crystal	symmetry	system	theory	result
Sn2SeS3	R-3m	+2.4% biaxial strain in the (0001) plane	SCAN+rVV10	energy relative to the unstrained cell 8.424 meV/atom; mean in-plane stress, positive in tension 2.263 GPa
Ti6AgSb2	P-62m	-	LAK	volume 19.0 Å³/atom
CsLi2Br3	P-4m2	-	MS0	volume 30.0 Å³/atom
Zr3Sn	P63/mmc	-	DFT (r2SCAN)	density of states within about 0.2 eV of the Fermi level 0.791 states/eV per atom
AuAlS2	C2/c	-	PBEsol+D3	volume 18.2 Å³/atom
Y2CN2O2	P-3m1	-	PET-MAD-S 1.6 (machine-learned potential)	volume 13.9 Å³/atom
In4NP3	R3m	+2% biaxial strain in the (0001) plane	BEEF-vdW	calculated band gap 0.00 eV
InGa2AlO6	P1	-	r²SCAN+D3(BJ)	electron effective mass 0.28 m_e
Y3Co2Pd	P4/mmm	-	HISS	density of states within about 0.4 eV of the Fermi level 0.424 states/eV per atom; spin polarisation near the Fermi level 18.11 %; largest spin moment on one atom 1.626 μB
MgHg4STe4	Imm2	-3% uniaxial strain along [001]	DFT (PBEsol)	energy relative to the unstrained cell 1.733 meV/atom; uniaxial stress, positive in tension -0.553 GPa
SrZrO3	P21/m	-	hybrid DFT (HSE06)	calculated band gap 5.24 eV
Hg3Mg3ZnSe7	R3	-	hybrid DFT (HSE06)	volume 27.1 Å³/atom